DFT results

Formula, Symmetry, Case, Method, Remark, Result
trigonal CaInAlGe2, P3m1, -, rev-vdW-DF2, -, V/N 24.0 Å3/atom
tetragonal ordered Mg0.5Zn0.5S, P-4m2, "(001) biaxial strain, ε_∥ = +2%, ε_⊥ = 0", OFR2, -, computed E_g^dir 2.597 eV
trigonal CsKPdC2, P3m1, -, DFT-LDA, without LO-TO splitting, ω_max(Γ) 1858 cm⁻¹
α-yttrium sulfofluoride, -, -, r2SCAN meta-GGA, -, total (electronic + ionic) dielectric constant 15.5
trigonal Mo3TiV2C6, P3m1, -, PET-OMAD-S (machine-learned potential), -, B_0 301 GPa
monoclinic CsKCd2OSe2, Cm, -, r²SCAN+D3(BJ), -, formation energy -1.19 eV per atom
ZrMnAu4, C2/m, -, SevenNet-l3i5 (machine-learned potential), -, formation energy -0.38 eV per atom
Ba3CaSe4, P4/mmm, -4.5% uniaxial strain along [110], DFT (PBEsol), -, lowest ω_opt(Γ) (< 0 if imaginary) 36.02 cm⁻¹; average electronic part of the relative permittivity 5.724; long-wavelength refractive index n_∞ averaged over polarisation directions 2.392